According to SOGGA, hexagonal Al2Li3La (P6/mmm) (+1% uniaxial deformation along [11-20], cell otherwise fixed) (remark: doubtful: the cells may differ in a second way, such as a distortion that only some of them made, so their differences needn't come from the stated change) has a density of states N(E) averaged over approximately EF ± 0.2 eV of 0.716 states/eV per atom.

At the r2SCAN level, cubic OsMn2Si (F-43m) (at the lattice parameters of Mn2FeSi) (remark: doubtful) shows a density of states N(E) averaged over approximately EF ± 0.2 eV of 0.296 states/eV per atom, a mean carrier speed at the Fermi energy of 2.915 10⁵ m/s, a spin polarisation of the electronic states near the Fermi level of 98.92 % and a maximum atom-resolved spin moment of 2.890 μB.

According to HSE06, orthorhombic SnCdSSe (Pmm2) has a density of states N(E) averaged over approximately EF ± 0.2 eV of 0.110 states/eV per atom.

According to WC, rhombohedral AlGa2Ni4Lu (R-3m) (+1% (10-10) biaxial strain) has a density of states N(E) averaged over approximately EF ± 0.2 eV of 0.477 states/eV per atom.

At the HSE06 level, tetragonal W3S2 (I4/mmm) (at the lattice parameters of Nb3S2) shows a density of states N(E) averaged over approximately EF ± 0.2 eV of 0.535 states/eV per atom.

According to r2SCAN, cubic AuRh2Ge (Fm-3m) has a density of states N(E) averaged over approximately EF ± 0.2 eV of 0.533 states/eV per atom and a mean carrier speed at the Fermi energy of 4.043 10⁵ m/s.

At the PBEsol level, tetragonal Ni3Pt3GeSi2 (I-4m2) (6 GPa) shows a density of states N(E) averaged over approximately EF ± 0.2 eV of 0.316 states/eV per atom.

According to r2SCAN, monoclinic Pt2TaS4Te2 (C2/m) (remark: doubtful: a missing or small moment may come from starting with too little spin, or none) has a density of states N(E) averaged over approximately EF ± 0.2 eV of 0.605 states/eV per atom.

According to PBEsol, orthorhombic InZn2Sb2 (Fmm2) has a density of states N(E) averaged over approximately EF ± 0.2 eV of 0.355 states/eV per atom and an energy relative to the P-3m1 phase of 41.59 meV per atom.

According to HSE06+D3(BJ), trigonal TaO2 (P-3m1) has a density of states N(E) averaged over approximately EF ± 0.2 eV of 0.471 states/eV per atom and a mean carrier speed at the Fermi energy of 4.635 10⁵ m/s.

At the HSE06 level, tetragonal Al4CoSc2Ge2 (I4/mmm) (-2.4% (100) biaxial strain) shows a density of states N(E) averaged over approximately EF ± 0.2 eV of 0.196 states/eV per atom, a strain energy per atom of 15.51 meV per atom and a mean in-plane stress σ∥ (positive = tensile) of -6.504 GPa.

At the BLYP level, cubic FeCrV2 (Fm-3m) (at the lattice parameters of V2MoFe) shows a density of states N(E) averaged over approximately EF ± 0.2 eV of 0.733 states/eV per atom and a maximum atom-resolved spin moment of 0.001 μB.

According to PBEsol+SOC, tetragonal Pt5CoSi3 (I-4m2) has a density of states N(E) averaged over approximately EF ± 0.2 eV of 0.227 states/eV per atom.

At the r2SCAN level, tetragonal PuLi3O4 (I4/mmm) (remark: doubtful) shows a density of states N(E) averaged over approximately EF ± 0.2 eV of 0.311 states/eV per atom and a spin polarisation of the electronic states near the Fermi level of 100 %.

At the r2SCAN level, tetragonal Ni3Cr2 (I4/mmm) shows a density of states N(E) averaged over approximately EF ± 0.2 eV of 1.182 states/eV per atom.

According to r2SCAN-L, Heusler GaRu2Ti has a density of states N(E) averaged over approximately EF ± 0.2 eV of 0.881 states/eV per atom and a mean carrier speed at the Fermi energy of 3.259 10⁵ m/s.